Computed values

Q: What does r²SCAN+rVV10 give for GaScBa2S5 [Cmc21]?
A: The rms vibrational amplitude of Ga in the a direction at 298 K is 0.090 Å, the rms displacement u_rms of Ga along [010] at T = 298 K is 0.099 Å, the rms displacement of Ga along c at 298 K is 0.104 Å, the rms vibrational amplitude of S in the a direction at 298 K is 0.092 Å, the rms displacement u_rms of S along [010] at T = 298 K is 0.101 Å and the rms displacement of S along c at 298 K is 0.101 Å.

Q: What does r²SCAN+rVV10 give for GaHgSbTe [R3m]?
A: The rms displacement of Te along c at 298 K is 0.119 Å and the rms displacement of Te perpendicular to c at 298 K is 0.157 Å.